| Formula | Space group | Theory | Result | measured |
|---|---|---|---|---|
| AuLiF6 | #148 | DFT-r2SCAN | pressure derivative of the band gap -4.4 meV/GPa; theoretical volume deformation potential of the band gap a_V 0.11 eV; theoretical a_V (lowest direct gap) -0.35 eV; bulk modulus under hydrostatic loading 24.4 GPa | - |
| ZnCu2F8 | #124 | DFT-r2SCAN | ΔH_f -1.8 eV per atom | - |
| RbC6O2Br4 | #19 | r2SCAN shifted to the HSE06 gap | index of refraction along a at a wavelength of 589 nm 1.73; refractive index n_b at 589 nm 1.93; n (E ∥ c, λ = 589 nm) 2.21 | - |
| CrSi2 | #70 | DFT-r2SCAN | theoretical band gap 0.1 eV | CrSi2 (phase not stated): band gap 0.3 eV (single crystal, thermal gap from resistivity slope, high-temperature resistivity) |
| Ge3Te4 | C2/m | r2SCAN+rVV10 | interband ε_2 averaged over 800–2500 nm 20 | - |
| Ni5CoFe2 | #55 | DFT-r2SCAN | maximum ρλ over the transport axes 11.8 ×10⁻¹⁶ Ω m²; current spin polarization 79 % | - |
| Al2Co | #70 | DFT-r2SCAN | interband ε_2 at 0.5 eV 71; interband ε_2 at 0.75 eV 48; interband ε_2 at 1 eV 26; interband ε_2 at 1.25 eV 19; interband ε_2 at 1.5 eV 14; interband ε_2 at 2 eV 13 | - |
| Y4SrSe5 | #166 | r2SCAN+rVV10 | rigidity modulus 36.6 GPa; modulus of elasticity 94.7 GPa; Poisson's ratio (μ) 0.29; density 5.63 g/cm^3; bulk modulus under hydrostatic loading 76.0 GPa; Ranganathan–Ostoja-Starzewski anisotropy index 3.3 | - |
| Rb3HgMn2Cl9 | P-3m1 | r2SCAN+U+rVV10 | conduction-band effective mass parallel to the ab plane 0.35 mₑ; electron m* (∥ c) 0.49 mₑ | - |
| Hf2Zr4In3C3 | C2/c | DFT-r2SCAN | Hf 5d orbital occupancy per atom 2.9; Zr 4d orbital occupancy per atom 2.9; E_F-referenced center of mass of the occupied Zr 4d partial DOS -2.43 eV; In 5s orbital occupancy per atom 1.2; E_F-referenced center of mass of the occupied In 5s partial DOS -5.25 eV; In 5p orbital occupancy per atom 2.2 | - |
| BiLa3NSe | #11 | r2SCAN+rVV10 | optical reflectivity R at 450 nm 31 %; optical reflectivity R at 550 nm 30 %; optical reflectivity R at 633 nm 30 %; optical reflectivity R at 650 nm 30 % | - |
| MgGeS3O12 | #161 | DFT-HSE06 | theoretical band gap 4.9 eV | - |
| Cu3Mn | #139 | DFT-r2SCAN | abs. cross section per particle volume (small sphere in water, 400–700 nm) 20 μm²/μm³; abs. cross section per particle volume (small sphere in water, 700–1350 nm) 6.0 μm²/μm³ | - |
| C6H10CuN8O6 | #2 | r2SCAN+rVV10 | rigidity modulus 9.9 GPa; modulus of elasticity 26.7 GPa; Poisson's ratio (μ) 0.34; density 2.12 g/cm^3; bulk modulus under hydrostatic loading 17.4 GPa; Ranganathan–Ostoja-Starzewski anisotropy index 17 | - |
| AgAcOS | #129 | r2SCAN shifted to the HSE06 gap | index of refraction at 589 nm for light polarized perpendicular to the c-axis 2.60; n (E ∥ c, λ = 589 nm) 2.53 | - |
| DyAsS | Pnma | DFT-r2SCAN | interband ε_2 at 0.5 eV 22; interband ε_2 at 0.75 eV 25; interband ε_2 at 1 eV 21; interband ε_2 at 1.25 eV 18; interband ε_2 at 1.5 eV 19; interband ε_2 at 2 eV 15 | - |